Calculated properties

formula; symmetry; case; functional; remark; result
interstitial F in a heterostructure of amorphous HfO2 between TiN(001) electrodes carrying 5.2 extra O per square nanometre; -; N = 8.6×10¹³ cm⁻², 2.5 Å from the electrode's outermost plane at interface 1; DFT-PBEsol; one site in one model; "number of Bader electrons that the electrode gains from the defect -0.52; Bader charge of the F atom -0.77 e"
α-Al2O3; R-3c; Ca on Al's site, charge -1, atom: Al with 6 O at 1.90 to 1.93 Å, 2.9 Å from the defect; r2SCAN ΔSCF; such values missed their lab check, which had only other elements; "core-level Al 2p binding-energy shift (relative to the perfect crystal) -0.61 eV; initial-state part of the Al 2p shift (relative to the perfect crystal) -0.59 eV; final-state (screening) part of the Al 2p shift (relative to the perfect crystal) -0.02 eV"
bare TiN(100); -; "reaction RuCp2 → C10H9Ru* + H* (by C-H scission, with the H going to the surface's N; RuCp2 = bis(cyclopentadienyl)ruthenium) at a full inhibitor layer of ethanol (bound by EtOH → C2H5O* + ½ H2; 6.7 per nm²), less one molecule per cell,, 1.78 nm² cell, gas at 10 Pa"; transition-state theory on rev-vdW-DF2//r2SCAN+rVV10; "not checked against measurements; a lower path may exist; with estimated vibrations"; log10 of the reverse rate constant in s⁻¹ (250 °C) 12.0
amorphous Si3N4 with 4.3 NH2 and 4.3 NH per nm²; -; "reaction N-[C3H7Cl2Si]* + HfCp(NMe2)3 → N-Hf(C5H5)(NMe2)2* + [C3H7Cl2Si]NMe2 (HfCp(NMe2)3 = (cyclopentadienyl)tris(dimethylamido)hafnium) at a full inhibitor layer of trichloro(propyl)silane (bound by Si(nPr)Cl3 + H* → SiC3H7Cl2* + HCl; 2.6 per nm²), 1.16 nm² cell"; optB88-vdW//r2SCAN+rVV10; "not checked against measurements; from a constrained structure, not a true saddle; its edge-sharing tetrahedra may be unusually reactive; one patch of a glass that a learned potential made; the slab has a lower form"; "transition-state energy (relative to the separated reactants) 6.21 eV; activation barrier (from the adsorbed state) 7.29 eV"
gas-phase reaction Si(OMe)3(O2CH) → SiH(OMe)3 + CO2; -; -; PBE0-D3(BJ); not checked against measurements; "reaction enthalpy at 298 K 83.4 kJ/mol; reaction entropy at 298 K and 1 bar 149 J/(mol K)"
Ta; #229; unsupported Ø 0.79 nm nanowire with [100] axial orientation, made, 9 atoms per unit cell; PBEsol + non-self-consistent spin-orbit coupling on rescaled r2SCAN geometries; "functionals differ widely on its moments; its moments gain little, and may vanish with more k-points"; density of states at the Fermi level 1.45 states/(eV atom)
Pt3Bi2S2; #199; r2SCAN-optimized geometry; DFT-PBEsol; -; "ballistic conductance per area (across the (001) plane) 0.206 ×10¹⁵ S/m²; ballistic conductance per area (across the (110) plane) 0.205 ×10¹⁵ S/m²; ballistic conductance per area (across the (111) plane) 0.209 ×10¹⁵ S/m²"
gaseous Ir(CO)2; -; name: dicarbonyliridium; ωB97M-V//ωB97X-D3(BJ); "not checked against measurements; unsure, as CCSD(T) disagrees; includes a large, rough spin-orbit shift"; vertical electron affinity 0.90 eV
Co solute at the fcc Cu Σ3 (111)[1-10] STGB (coherent twin); -; substituted for Cu, areal solute concentration 1.51 atoms/nm²; PBEsol + Landauer transport; "the same calculation in r2SCAN missed its lab check on pure metals' clean boundaries; the solute hardly binds there; the solute's site lies off the boundary plane; the functionals differ widely on the added resistance; what a magnetic solute adds depends strongly on the functional; may not be converged"; "specific resistance of one spin channel alone (spin up) 0.115 fΩ m²; specific resistance of one spin channel alone (spin down) 0.563 fΩ m²"
reaction Co(iPr-amd)* + H* → Co* + HiPr-amd* on Al/Co-terminated CoAl(110); -; HiPr-amd: N,N'-diisopropylacetamidine, iPr-amd: N,N'-diisopropylacetamidinate; harmonic transition-state theory on rev-vdW-DF2; "this method missed its lab check on barriers; the program warned about an electronic state; the saddle is only one stage's, and another may be higher; DFT didn't follow the whole path"; "log10 of the forward rate constant in s⁻¹ (200 °C, per site at unit coverages) -2.7; log10 of the forward rate constant in s⁻¹ (300 °C, per site at unit coverages) 0.1; log10 of the forward rate constant in s⁻¹ (400 °C, per site at unit coverages) 2.1; log10 of the backward rate constant in s⁻¹ (300 °C, per site at unit coverages) 7.9"
dissociative ionization of gaseous MoHF5 by electron impact to give rearranged MoHF4⁺, neutral F and 2 outgoing electrons; -; -; PBE0-D3(BJ)//ωB97X-D3(BJ); "not checked against measurements; lacks the spin-orbit correction"; thermochemical threshold energy at 0 K 12.65 eV
ordered Hf0.5Zr0.5O2; #7; Ti substituting for Hf (TiHf), polar orthorhombic phase, Hf and Zr in alternate (001) planes, charge -2, spin 1, about C1 symmetry, nucleus: O with 2 Zr at 2.09 to 2.21 Å, 1 Hf at 2.13 Å and 1 Ti at 2.26 Å, 2.26 Å from the atom with the most spin; DFT-HSE06; -; "principal ¹⁷O hyperfine value (smallest in size) -0.81 MHz; principal ¹⁷O hyperfine value (middle in size) 0.92 MHz; principal ¹⁷O hyperfine value (largest in size) 2.36 MHz; core-polarization part of the isotropic ¹⁷O hyperfine coupling 0.49 MHz"